Calculated properties

Ga-doped wurtzite Al0.67Sc0.33N with Ga on 16.7% of cation sites, (0001) growth plane, +3% biaxial strain, disorder represented by a single quasi-random Al24Sc16Ga8N48 supercell | r²SCAN+rVV10 | mean Bader charge of Al: 2.49 e | mean Bader charge of Sc: 1.90 e | mean Bader charge of Ga: 1.63 e | mean Bader charge of N: -2.15 e
rock salt Al0.75Sc0.25N with Lu on 4.17% of the cation sites, stress-free, one quasi-random Al34Sc12Lu2N48 cell | r²SCAN+rVV10 | mean Bader charge of Al: 2.52 e | mean Bader charge of Sc: 1.89 e | mean Bader charge of Lu: 1.94 e | mean Bader charge of N: -2.34 e
wurtzite AlN with Sc on 33.3% of the cation sites, (0001) film at +3% biaxial strain, one quasi-random Al32Sc16N48 cell | r²SCAN+rVV10 | mean Bader charge of Al: 2.49 e | mean Bader charge of Sc: 1.90 e | mean Bader charge of N: -2.29 e
wurtzite AlN with Lu on 16.7% of the cation sites, (0001) film at +3% biaxial strain, one quasi-random Al40Lu8N48 cell | r²SCAN+rVV10 | mean Bader charge of Al: 2.49 e | mean Bader charge of Lu: 1.96 e | mean Bader charge of N: -2.40 e
monoclinic (P21/c) ZrO2 with Al on 12.5% of the cation sites, Ti on 6.25% of the cation sites and compensating vacancies on 3.12% of the O sites, stress-free, one quasi-random Zr26Al4Ti2O62 cell | r²SCAN+rVV10 | mean Bader charge of Al: 2.59 e | mean Bader charge of Zr: 2.68 e | mean Bader charge of Ti: 2.31 e | mean Bader charge of O: -1.36 e
cubic (B1) Al0.67Sc0.33N with 4.17% cation-site Be and 4.17% anion-site O substitution, zero external stress, random alloy modelled by one Al30Sc16Be2N46O2 SQS | r²SCAN+rVV10 | mean Bader charge of Al: 2.52 e | mean Bader charge of Sc: 1.90 e | mean Bader charge of Be: 1.73 e | mean Bader charge of O: -1.63 e | mean Bader charge of N: -2.31 e
wurtzite AlN with Y on 33.3% of the cation sites, (0001) film at -1% biaxial strain, one quasi-random Al32Y16N48 cell | r²SCAN+rVV10 | mean Bader charge of Al: 2.48 e | mean Bader charge of Y: 1.95 e | mean Bader charge of N: -2.31 e
rs-AlN with 4.17 cation% Ca and 4.17 cation% Hf, zero external stress, random alloy modelled by one Al44Ca2Hf2N48 SQS | r²SCAN+rVV10 | mean Bader charge of Al: 2.54 e | mean Bader charge of Hf: 2.42 e | mean Bader charge of Ca: 1.37 e | mean Bader charge of N: -2.48 e